[hybrid DFT (HSE06)] SnIn4Zn3Ba2 in P-4m2, no. 115, barium-site strontium, 10% Sr: density of states within about 0.4 eV of the Fermi level = 0.341 states/eV per atom
[hybrid DFT (HSE06)] Sc4NS in C2/m, no. 12: density of states within about 0.4 eV of the Fermi level = 0.443 states/eV per atom
[DFT-PBEsol] Pd12Sc3Sb in P4/mmm, no. 123, neutral palladium antisite on the scandium site (site 2 of 2), 32-atom cell: density of states within about 0.4 eV of the Fermi level = 0.681 states/eV per atom
[DFT-PBEsol] ZnRh2Ir in I-4m2, no. 119, neutral iridium antisite on the rhodium site (site 1 of 2), 32-atom cell: density of states within about 0.4 eV of the Fermi level = 0.780 states/eV per atom
[hybrid DFT (HSE06)] Pd3Se2 in R3, no. 146, selenium-site sulfur, 1 in 14: density of states within about 0.4 eV of the Fermi level = 0.293 states/eV per atom
[hybrid DFT (HSE06)] Ir3MnLa2Si4 in P-4m2, no. 115, neutral manganese antisite on the lanthanum site, 30-atom cell: density of states within about 0.4 eV of the Fermi level = 0.428 states/eV per atom, spin polarisation near the Fermi level = 1.30 %, net spin moment of the cell = 15.79 μB, largest spin moment on one atom = 4.444 μB
[OFR2] LaPdP in P63/mmc, Ca substituting for La, 1 in 8 (remark: doubtful): density of states within about 0.4 eV of the Fermi level = 0.212 states/eV per atom
[rev-vdW-DF2] Cu5Sc in F-43m, no. 216, neutral copper vacancy (16-fold site), 48-atom cell (remark: doubtful: a label or description may not fit the structure that was computed): density of states within about 0.4 eV of the Fermi level = 0.514 states/eV per atom
[r²SCAN+SOC] W5Ta6Ti in Immm, no. 71, neutral titanium antisite on the tantalum site (next to 1 Ti and 7 W), 24-atom cell: density of states within about 0.4 eV of the Fermi level = 0.922 states/eV per atom
[DFT-PBEsol] Co8Mo in I4/mmm, no. 139: density of states within about 0.4 eV of the Fermi level = 1.293 states/eV per atom, spin polarisation near the Fermi level = -41.57 %, largest spin moment on one atom = 1.287 μB
[r²SCAN+SOC] Co3ZrB2 in R-3m, no. 166, zirconium-site hafnium (site 1 of 2), 1 in 6: density of states within about 0.4 eV of the Fermi level = 0.490 states/eV per atom
[optPBE-vdW] Sn16Ga2Ag9 in I4mm, no. 107, middle pair: density of states within about 0.4 eV of the Fermi level = 0.406 states/eV per atom
[DFT-PBEsol] Si7C in Cm, no. 8, carbon-site gallium (site 2 of 2), 1 in 4 (remark: doubtful: it relaxed to a cell whose proportions differ from the given one's by over 8%): density of states within about 0.4 eV of the Fermi level = 0.146 states/eV per atom
[r²SCAN+rVV10] Zn2Ti3O in P4132, no. 213: density of states within about 0.4 eV of the Fermi level = 0.811 states/eV per atom
[DFT-PBEsol] B1 tantalum carbide, tantalum-site magnesium, 1 in 16 (remark: doubtful): density of states within about 0.4 eV of the Fermi level = 0.322 states/eV per atom
[DFT (r2SCAN)] Nb2C in Pnma, Mn substituting for Nb (site 2 of 2), 1 in 16: density of states within about 0.4 eV of the Fermi level = 0.390 states/eV per atom, spin polarisation near the Fermi level = 4.86 %, net spin moment of the cell = 1.8 μB, largest spin moment on one atom = 2.664 μB